Task: estimate the r2SCAN result for Au1 Ir2 (space group I4/mmm, tetragonal) (using the Ir2Pt cell parameters).
Answer: bulk resistivity at room temperature 11.9 μΩ cm

Task: estimate the r2SCAN result for Ag1 Au1 (space group Pmma, orthorhombic).
Answer: bulk resistivity at room temperature 3.1 μΩ cm

Task: estimate the PBEsol result for W2TiB2 (space group P4/mbm).
Answer: bulk resistivity at room temperature 13.6 μΩ cm

Task: estimate the r2SCAN result for C1 Co1 Cu1 Y2 (space group P4/mmm, tetragonal).
Answer: bulk resistivity at room temperature 16.6 μΩ cm

Task: estimate the r2SCAN result for AlB2 (space group P6/mmm).
Answer: bulk resistivity at room temperature 3.9 μΩ cm

Q: What does r2SCAN give for Ga2 La1 (space group Fd-3m, cubic)?
A: The bulk resistivity at room temperature is 71.2 μΩ cm.

Q: What does PBEsol give for Sc2N (space group I41/amd)?
A: The bulk resistivity at room temperature is 75.1 μΩ cm.

Task: estimate the PBEsol result for C3 Nb2 W1 (space group Amm2, orthorhombic).
Answer: bulk resistivity at room temperature 44.2 μΩ cm

Q: What does PBEsol give for MoGeSi (space group Cmmm)?
A: The bulk resistivity at room temperature is 19.4 μΩ cm.

Q: What does PBEsol give for Ir1 Ru5 W2 (space group Amm2, orthorhombic)?
A: The bulk resistivity at room temperature is 19.9 μΩ cm.

Q: What does PBEsol give for Y2ZnSb (space group Amm2)?
A: The bulk resistivity at room temperature is 43.0 μΩ cm.

Q: What does PBEsol give for C1 La1 Sc1 (space group Pmmn, orthorhombic)?
A: The bulk resistivity at room temperature is 114.4 μΩ cm.

Task: estimate the r2SCAN result for Cu3 Ir1 (space group Pm-3m, cubic).
Answer: bulk resistivity at room temperature 10.6 μΩ cm

Q: What does r2SCAN give for Zr4Ag (space group I4/mmm)?
A: The bulk resistivity at room temperature is 59.1 μΩ cm.

Task: estimate the r2SCAN result for CaHfSb (space group P4/nmm).
Answer: bulk resistivity at room temperature 25.5 μΩ cm

Task: estimate the PBEsol result for B2 Ir3 Y1 (space group P6/mmm, hexagonal).
Answer: bulk resistivity at room temperature 43.2 μΩ cm

Task: estimate the r2SCAN result for Al4 Ca1 Ga3 (space group P4/mmm, tetragonal).
Answer: bulk resistivity at room temperature 19.4 μΩ cm

Task: estimate the r2SCAN result for ordered Ta0.5Nb0.5Pd (space group P4/mmm, tetragonal).
Answer: bulk resistivity at room temperature 15.8 μΩ cm

Q: What does PBEsol give for La2 Ni2 Rh1 (space group Immm, orthorhombic)?
A: The bulk resistivity at room temperature is 75.1 μΩ cm.

Q: What does PBEsol give for ordered TiGe0.5Si1.5 (space group Pmm2, orthorhombic)?
A: The bulk resistivity at room temperature is 19.9 μΩ cm.

Task: estimate the PBEsol result for Ge1 Ti1 Zr1 (space group I4/mmm, tetragonal).
Answer: bulk resistivity at room temperature 35.8 μΩ cm

Task: estimate the PBEsol result for Ir1 Ni1 Sc1 Y1 (space group F-43m, cubic).
Answer: bulk resistivity at room temperature 8.7 μΩ cm

Q: What does PBEsol give for Cu2 Ir1 (space group P-3m1, trigonal)?
A: The bulk resistivity at room temperature is 8.9 μΩ cm.

Q: What does PBEsol give for N1 S1 Sc2 (space group R-3m, rhombohedral)?
A: The bulk resistivity at room temperature is 20.2 μΩ cm.

Q: What does PBEsol give for B6 Mg1 Y2 (space group P6/mmm, hexagonal)?
A: The bulk resistivity at room temperature is 36.1 μΩ cm.

Task: estimate the PBEsol result for Li2RhIn (space group F-43m) (on the lattice of Li2AgIn).
Answer: bulk resistivity at room temperature 10.1 μΩ cm

Q: What does r2SCAN give for W5Mo3 (space group Im-3m)?
A: The bulk resistivity at room temperature is 5.9 μΩ cm.

Task: estimate the r2SCAN result for Pd2Cu3In (space group P-62m) (on the lattice of Au2Cu3In).
Answer: bulk resistivity at room temperature 9.7 μΩ cm

Task: estimate the PBEsol result for N1 Sc3 (space group R-3c, rhombohedral).
Answer: bulk resistivity at room temperature 87.4 μΩ cm

Task: estimate the r2SCAN result for Mo1 Zr4 (space group I4/m, tetragonal) (using the Ti4Mo cell parameters).
Answer: bulk resistivity at room temperature 35.3 μΩ cm

Task: estimate the r2SCAN result for NbVW (space group P3m1).
Answer: bulk resistivity at room temperature 16.4 μΩ cm

Task: estimate the r2SCAN result for YCo2BGe (space group I4mm).
Answer: bulk resistivity at room temperature 19.2 μΩ cm